First-principles data

1. K2Np2O7Sr (I4/mmm, #139): r²SCAN+U EFG Vzz (K) -1.30 ×10²¹ V/m², η of the EFG at K 0.02, magnitude of e²qQ/h at the K site 1.89 MHz, max. NQR freq. (K) 0.946 MHz, EFG Vzz (Sr) -0.62 ×10²¹ V/m², η of the EFG at Sr 0.11
2. ordered Rb1.5K0.5AgSb (Pm, #6): r²SCAN+rVV10 EFG Vzz (K) -0.70 ×10²¹ V/m², η of the EFG at K 0.88, magnitude of e²qQ/h at the K site 1.02 MHz, max. NQR freq. (K) 0.574 MHz, EFG Vzz (Ag) -18.9 ×10²¹ V/m², η of the EFG at Ag 0.10
3. FrNbSe3 (P63mc, #186): r²SCAN+rVV10 EFG Vzz (Fr) 7.11 ×10²¹ V/m², η of the EFG at Fr 0.00, EFG Vzz (Nb) -1.94 ×10²¹ V/m², η of the EFG at Nb 0.00, magnitude of e²qQ/h at the Nb site 15.0 MHz, max. NQR freq. (Nb) 2.50 MHz
4. Cl5NaPb2 (Cmcm, #63): r²SCAN+rVV10 EFG Vzz (Na) -0.22 ×10²¹ V/m², η of the EFG at Na 0.53, magnitude of e²qQ/h at the Na site 0.542 MHz, max. NQR freq. (Na) 0.283 MHz, EFG Vzz (Pb) -7.78 ×10²¹ V/m², η of the EFG at Pb 0.57
5. Ir3La6O (Cmc21, #36): DFT (r2SCAN) EFG Vzz (O) -0.35 ×10²¹ V/m², η of the EFG at O 0.31, magnitude of e²qQ/h at the O site 0.219 MHz, max. NQR freq. (O) 0.064 MHz
6. NaTbP2S6 (P-1): DFT (r2SCAN) EFG Vzz (Na) 0.72 ×10²¹ V/m², η of the EFG at Na 0.81, magnitude of e²qQ/h at the Na site 1.81 MHz, max. NQR freq. (Na) 0.999 MHz
7. LaAgAs (P63/mmc): DFT (r2SCAN) EFG Vzz (La) -0.40 ×10²¹ V/m², η of the EFG at La 0.00, magnitude of e²qQ/h at the La site 2.01 MHz, max. NQR freq. (La) 0.432 MHz, EFG Vzz (Ag) 8.34 ×10²¹ V/m², η of the EFG at Ag 0.00
8. BaS3 (Aea2): r²SCAN+rVV10 EFG Vzz (Ba) -8.52 ×10²¹ V/m², η of the EFG at Ba 0.36, magnitude of e²qQ/h at the Ba site 48.6 MHz, max. NQR freq. (Ba) 24.8 MHz